Calculations on CsLiS (R-3m) with r²SCAN yield a me* of 0.49 m_0.

With WC, we obtain for AgGeNS (C2/c) a me* of 0.31 m_0.

With r²SCAN, we obtain for Ag6F8Sr (R-3) (remark: doubtful: it relaxed to a cell whose proportions differ from the given one's by over 8%) a me* of 0.61 m_0.

With rMS-RPBEl, we obtain for Al2Cl2SSe (P-1) (remark: doubtful) a me* of 0.49 m_0.

With GGA-PBEsol, we obtain for BiNbRu (F-43m) a me* of 0.30 m_0.

With r²SCAN, we obtain for Ge2O6ScTa (Amm2) a me* of 0.57 m_0.

With DFT-LDA, we obtain for At6H3LaSc2 (Cm) (remark: doubtful) a me* of 0.95 m_0.

Calculations on LiNaRb2Te2 (P-4m2) with r²SCAN-L yield a me* of 0.26 m_0.

With r²SCAN, we obtain for AlAuSSe (P-1) a me* of 0.29 m_0.

With HLE16, we obtain for Ge2HfO8Pb (P2/m) a me* of 0.26 m_0.

With OFR2, we obtain for SnSb4Te7 (P-3m1) (remark: doubtful: the gap is so narrow that the bands may be inverted) a me* of 0.13 m_0.

With r²SCAN+D4, we obtain for Be4O3S (P-43m) a me* of 0.46 m_0.

With GGA-PBEsol, we obtain for Sr3BAsO3 (P63/mmc) a me* of 0.25 m_0.

Calculations on AlIn3P3Sb (R3m) with r²SCAN+D3(BJ) yield a me* of 0.12 m_0.

With mBEEF, we obtain for AgCu2Se4V (P-42m) (remark: doubtful) a me* of 2.13 m_0.

Calculations on Ga4Ge2SeTe (I-4) with r²SCAN yield a me* of 0.05 m_0.

Calculations on AsIr2SbSe2 (P2_1) with SCAN yield a me* of 0.37 m_0.

With r²SCAN, we obtain for As4CdMgSn2 (I-4) a me* of 0.05 m_0.

Calculations on H5LiRb4 (R-3m) with BLYP (remark: doubtful) yield a me* of 0.52 m_0.

With r²SCAN, we obtain for BeCd3S2Te2 (R3m) a me* of 0.14 m_0.

With GGA-PBEsol, we obtain for La2S3Se2TeTl3Y (P1) a me* of 0.69 m_0.

With mTASK, we obtain for CaSnSr2Te4 (P2/m) a me* of 0.32 m_0.

With GGA-PBEsol, we obtain for Al4As3P (P-4m2) a me* of 0.30 m_0.

Calculations on CsNaMgO2 (C2/c) with r²SCAN yield a me* of 0.35 m_0.